{"formula": "GaAlNP", "sg": "P3m1", "case": "-3% biaxial strain in the (10-10) plane, other dimensions held", "xc": "PET-OMAD-S (machine-learned potential)", "strain energy [meV per atom]": 25.00, "average in-plane normal stress (+ tensile, − compressive) [GPa]": -9.286}